product complex of the gas-phase silylation Ru(EtCp)(dmpd) + SiH4 → Ru(EtCp)(SiH3) + Hdmpd, singlet; Hdmpd: 2,4-dimethyl-1,3-pentadiene, dmpd: 2,4-dimethylpentadienyl
functional: ωB97M-V//ωB97X-D3(BJ)
remark: not checked against measurements
enthalpy at 298 K relative to the separated reactants: -69.9 kJ/mol

product complex of the gas-phase abstraction Co(tmeda)Cl2 + SiH3 → Co(tmeda)Cl + SiH3Cl, triplet; tmeda: tetramethylethylenediamine
functional: ωB97M-V//ωB97X-D3(BJ)
remark: not checked against measurements; spin-contaminated
enthalpy at 298 K relative to the separated reactants: -121.7 kJ/mol

the reactant complex of the gas-phase protolysis MoO2Cl2 + CH3CH(CH3)OH → MoO2(CH3CH(CH3)O)Cl + HCl, singlet
functional: PW6B95-D3(BJ)//ωB97X-D3(BJ)
remark: not checked against measurements
enthalpy at 298 K relative to the separated reactants: -46.0 kJ/mol

reactant-side complex along the gas-phase abstraction path from MoO2I2 + SiCl3 to MoO2I + SiCl3I, spin-1/2 state
functional: PW6B95-D3(BJ)//ωB97X-D3(BJ)
remark: not checked against measurements
enthalpy at 298 K relative to the separated reactants: -31.7 kJ/mol